At the r²SCAN level, an oxygen–vacancy defect pair (O_{F}–V_{F}) in CaF₂ (Fm3̄m) (charge +1, C2v symmetry, atom: the defect's O, with 4 Ca and 4 F as neighbours) shows an on-site force constant (stiffest axis, with all other atoms held) of 9.00 eV/Å², an on-site force constant (middle axis, with all other atoms held) of 3.36 eV/Å² and an on-site force constant (softest axis, with all other atoms held) of 3.27 eV/Å².
According to r²SCAN, Y on Hf's site next to interstitial H in HfO2 (Pca21) (charge -2, C1 symmetry, atom: the defect's H, with 2 Hf, 5 O and 1 Y as neighbours) has an on-site force constant (stiffest axis, with all other atoms held) of 8.21 eV/Å², an on-site force constant (middle axis, with all other atoms held) of 5.49 eV/Å², an on-site force constant (softest axis, with all other atoms held) of 4.50 eV/Å² and a harmonic zero-point energy with H less that with D of 68 meV.
At the r²SCAN level, Cl on O's site next to Si on Zr's site in monoclinic ZrO2 (P21/c) (charge -1, at a 3-fold site of O, C1 symmetry, atom: the defect's Si, with 3 O as neighbours) shows an on-site force constant (stiffest axis, with all other atoms held) of 29.3 eV/Å², an on-site force constant (middle axis, with all other atoms held) of 23.5 eV/Å² and an on-site force constant (softest axis, with all other atoms held) of 18.6 eV/Å².
According to r²SCAN, C on Si's site next to interstitial H in 3C-SiC (F-43m) (3C polytype, charge 0, C3v symmetry, atom: the defect's C, with 3 C and 1 H as neighbours) has an on-site force constant (stiffest axis, with all other atoms held) of 25.9 eV/Å², an on-site force constant (middle axis, with all other atoms held) of 25.8 eV/Å² and an on-site force constant (softest axis, with all other atoms held) of 11.2 eV/Å².
According to r²SCAN, an indium–nitrogen defect pair (In_{Ge}–N_{Ge}) in Ge (at the measured lattice, charge 0, C3v symmetry, atom: the defect's N, with 3 Ge and 1 In as neighbours) has an on-site force constant (stiffest axis, with all other atoms held) of 8.95 eV/Å², an on-site force constant (middle axis, with all other atoms held) of 8.93 eV/Å² and an on-site force constant (softest axis, with all other atoms held) of 8.11 eV/Å².
According to r²SCAN, a tantalum–hydrogen defect pair (Ta_{Mo}–Hᵢ) in 2H-MoS₂ (2H polytype, at the measured lattice, charge 0, C2v symmetry, atom: the defect's H, with 2 Mo and 1 Ta as neighbours) has an on-site force constant (stiffest axis, with all other atoms held) of 9.01 eV/Å², an on-site force constant (middle axis, with all other atoms held) of 8.64 eV/Å², an on-site force constant (softest axis, with all other atoms held) of 1.85 eV/Å² and a harmonic zero-point energy with H less that with D of 69 meV.
At the r²SCAN level, Li on Ga's site next to Si on Ga's site in β-Ga2O3 (C2/m) (charge -1, at a 4-fold site of Ga and a 6-fold site of Ga, C1 symmetry, atom: the defect's Si, with 4 O as neighbours) shows an on-site force constant (stiffest axis, with all other atoms held) of 50.1 eV/Å², an on-site force constant (middle axis, with all other atoms held) of 39.7 eV/Å² and an on-site force constant (softest axis, with all other atoms held) of 36.5 eV/Å².
At the r²SCAN level, a silicon–vacancy defect pair (Si_{Y}–V_{O}) in cubic Y₂O₃ (Ia3̄) (charge +1, C1 symmetry, atom: the defect's Si, with 3 O as neighbours) shows an on-site force constant (stiffest axis, with all other atoms held) of 23.2 eV/Å², an on-site force constant (middle axis, with all other atoms held) of 21.1 eV/Å² and an on-site force constant (softest axis, with all other atoms held) of 16.6 eV/Å².
At the r²SCAN level, a carbon–oxygen defect pair (C_{B}–O_{N}) in cubic BN (charge 0, C3v symmetry, atom: the defect's C, with 3 N as neighbours) shows an on-site force constant (stiffest axis, with all other atoms held) of 46.0 eV/Å², an on-site force constant (middle axis, with all other atoms held) of 45.7 eV/Å² and an on-site force constant (softest axis, with all other atoms held) of 11.4 eV/Å².